TASK gives an O vacancy with 2 N in place of 2 O beside it near the interface of amorphous Al2O3 on bixbyite In2O3(001) (0.0 Å inside the bixbyite In2O3 layer, measured from interface 1) (remark: one site in one model; includes a wider rearrangement of the stack; the same calculation in HSE06 missed its lab check) an ε(+4/+3) above E_V of bixbyite In2O3 of 2.40 eV.